[ωB97M-V//ωB97X-D3(BJ)] gaseous PtCl2(tmeda), name: dichloro(tetramethylethylenediamine)platinum: platinum 5d content of the orbital containing the added electron in the fragmented negative ion = 70 %, chlorine 3p content of the orbital containing the added electron in the fragmented negative ion = 29 %, RMS radius of the excess-electron orbital in the fragmented anion = 1.7 Å